DFT results

With r2SCAN+rVV10, we obtain for a-Zr29.9Ta3O67.2 (remark: a learned potential made the glass) a mean Born charge (O) of -2.59 e, a mean Born charge (Ta) of 6.03 e and a mean Born charge (Zr) of 5.25 e. With r2SCAN+rVV10, we obtain for amorphous La39Hf32Al29 oxide (remark: a learned potential made the glass) a mean Born charge (Al) of 2.81 e, a mean Born charge (Hf) of 4.67 e, a mean Born charge (La) of 4.09 e and a mean Born charge (O) of -2.36 e. Calculations on amorphous Ta47Lu27Hf26 oxide with r2SCAN+rVV10 (remark: a learned potential made the glass) yield a mean Born charge (Hf) of 5.06 e, a mean Born charge (Lu) of 3.92 e, a mean Born charge (O) of -2.42 e and a mean Born charge (Ta) of 5.73 e. Calculations on a-Si–Al–Ba–O–N (34.3 at.% Si, 4.2 at.% Al, 3.3 at.% Ba, 18 at.% O and 40.1 at.% N) with r2SCAN+rVV10 (remark: a learned potential made the glass) yield a mean Born charge (Al) of 2.74 e, a mean Born charge (Ba) of 2.77 e, a mean Born charge (N) of -2.34 e, a mean Born charge (O) of -2.02 e and a mean Born charge (Si) of 3.21 e. Calculations on a-Hf10.4Zr8.7Ti8Al7.6O65.4 with r2SCAN+rVV10 (remark: a learned potential made the glass) yield a mean Born charge (Al) of 3.11 e, a mean Born charge (Hf) of 5.04 e, a mean Born charge (O) of -2.39 e, a mean Born charge (Ti) of 4.61 e and a mean Born charge (Zr) of 5.17 e. With r2SCAN+rVV10, we obtain for amorphous Al39Zr39Ga17Ti5 oxide (remark: a learned potential made the glass) a mean Born charge (Al) of 2.98 e, a mean Born charge (Ga) of 3.06 e, a mean Born charge (O) of -2.21 e, a mean Born charge (Ti) of 4.26 e and a mean Born charge (Zr) of 4.87 e. Calculations on a-Hf–Y–Si–O–N (21.9 at.% Hf, 12.4 at.% Y, 3.4 at.% Si, 48.6 at.% O and 13.7 at.% N) with r2SCAN+rVV10 (remark: a learned potential made the glass) yield a mean Born charge (Hf) of 4.72 e, a mean Born charge (N) of -2.99 e, a mean Born charge (O) of -2.50 e, a mean Born charge (Si) of 3.22 e and a mean Born charge (Y) of 3.89 e. With r2SCAN+rVV10, we obtain for a-Ga26.8Zn16.5O56.7 (remark: a learned potential made the glass) a mean Born charge (Ga) of 2.87 e, a mean Born charge (O) of -1.97 e and a mean Born charge (Zn) of 2.11 e. Calculations on a-AsTeSe (atomic ratio As:Te:Se = 6:7:87) with r2SCAN+rVV10 (remark: a learned potential made the glass) yield a mean Born charge (As) of 1.63 e, a mean Born charge (Se) of -0.18 e and a mean Born charge (Te) of 0.86 e. With r2SCAN+rVV10, we obtain for a-Ti18.9Hf9.3Al6.2O65.6 (remark: a learned potential made the glass) a mean Born charge (Al) of 3.18 e, a mean Born charge (Hf) of 5.21 e, a mean Born charge (O) of -2.45 e and a mean Born charge (Ti) of 4.89 e. With r2SCAN+rVV10, we obtain for a-Zn27.3In18.2O54.5 (remark: a learned potential made the glass) a mean Born charge (In) of 3.18 e, a mean Born charge (O) of -2.11 e and a mean Born charge (Zn) of 2.12 e. Calculations on a-HfO2–Ta2O5–Al2O3–ZrO2 (47.1 mol% HfO2, 19 mol% Ta2O5, 11.8 mol% Al2O3, 22.2 mol% ZrO2) with r2SCAN+rVV10 (remark: a learned potential made the glass) yield a mean Born charge (Al) of 3.06 e, a mean Born charge (Hf) of 5.12 e, a mean Born charge (O) of -2.41 e, a mean Born charge (Ta) of 5.81 e and a mean Born charge (Zr) of 5.18 e. Calculations on a-Zr17.4Bi8.7Ti8.7O65.2 with r2SCAN+rVV10 (remark: a learned potential made the glass) yield a mean Born charge (Bi) of 4.34 e, a mean Born charge (O) of -2.65 e, a mean Born charge (Ti) of 4.90 e and a mean Born charge (Zr) of 5.33 e. Calculations on amorphous Si92Ca8 oxynitride with 28% N with r2SCAN+rVV10 (remark: a learned potential made the glass) yield a mean Born charge (Ca) of 2.36 e, a mean Born charge (N) of -2.05 e, a mean Born charge (O) of -1.74 e and a mean Born charge (Si) of 3.14 e. With r2SCAN+rVV10, we obtain for a-Ta19.1La13.3O67.6 (remark: a learned potential made the glass) a mean Born charge (La) of 4.38 e, a mean Born charge (O) of -2.46 e and a mean Born charge (Ta) of 5.69 e. With r2SCAN+rVV10, we obtain for amorphous Ge70Zr30 oxide (remark: a learned potential made the glass) a mean Born charge (Ge) of 3.51 e, a mean Born charge (O) of -1.96 e and a mean Born charge (Zr) of 4.85 e. Calculations on a-In20.4Ga14.3Zn3.7Al2.4O59.3 with r2SCAN+rVV10 (remark: a learned potential made the glass) yield a mean Born charge (Al) of 2.71 e, a mean Born charge (Ga) of 2.91 e, a mean Born charge (In) of 3.21 e, a mean Born charge (O) of -2.05 e and a mean Born charge (Zn) of 2.17 e. With r2SCAN+rVV10, we obtain for a-Hf–Al–O–N (24.1 at.% Hf, 16 at.% Al, 35.3 at.% O and 24.6 at.% N) (remark: a learned potential made the glass) a mean Born charge (Al) of 2.89 e, a mean Born charge (Hf) of 4.65 e, a mean Born charge (N) of -2.96 e and a mean Born charge (O) of -2.42 e. Calculations on amorphous Hf80Al11Zr9 oxynitride with 19% N with r2SCAN+rVV10 (remark: a learned potential made the glass) yield a mean Born charge (Al) of 3.04 e, a mean Born charge (Hf) of 4.89 e, a mean Born charge (N) of -3.10 e, a mean Born charge (O) of -2.53 e and a mean Born charge (Zr) of 5.04 e. Calculations on a-Zr17.2Ti13.8Ba3.4O65.5 with r2SCAN+rVV10 (remark: a learned potential made the glass) yield a mean Born charge (Ba) of 2.93 e, a mean Born charge (O) of -2.54 e, a mean Born charge (Ti) of 4.82 e and a mean Born charge (Zr) of 5.22 e. Calculations on amorphous Ga87Sn13 oxide with r2SCAN+rVV10 (remark: a learned potential made the glass) yield a mean Born charge (Ga) of 2.99 e, a mean Born charge (O) of -1.99 e and a mean Born charge (Sn) of 4.02 e. With r2SCAN+rVV10, we obtain for a-Si28Al4.2Ca2.8O65 (remark: a learned potential made the glass) a mean Born charge (Al) of 2.62 e, a mean Born charge (Ca) of 2.32 e, a mean Born charge (O) of -1.64 e and a mean Born charge (Si) of 3.19 e. With r2SCAN+rVV10, we obtain for a-SiB1.474C2.789 (density 2.455 g/cm³) (remark: a learned potential made the glass) a mean Born charge (B) of 1.24 e, a mean Born charge (C) of -1.57 e and a mean Born charge (Si) of 2.53 e. With r2SCAN+rVV10, we obtain for amorphous Sn73Zr27 oxide (remark: a learned potential made the glass) a mean Born charge (O) of -2.18 e, a mean Born charge (Sn) of 4.15 e and a mean Born charge (Zr) of 4.94 e.